We ran RPBE on tetragonal YNi2B2C (yttrium nickel borocarbide) (I4/mmm, tetragonal) and found that its a-axis lattice constant is 3.566 Å and its lattice parameter c is 10.517 Å. In the lab, it shows a = 3.526 Å (298 K). We ran MS2 on chalcopyrite magnesium silicon phosphide and found that its a-axis lattice constant is 5.701 Å and its lattice parameter c is 10.187 Å. Experiment gives MgSiP2 (I-42d) a = 5.718 Å (chalcopyrite, 298 K).